crystal & space group & method & result \\
\hline
hexagonal Ga2Au2Mg & P63/mmc, No. 194 & r2SCAN meta-GGA & density of states at the Fermi level 0.37 per eV per atom \\
cubic Sn2Sr6ON & Fm-3m, No. 225 & r2SCAN+rVV10 & Vzz(N) 0.00 ×10²¹ V/m² \\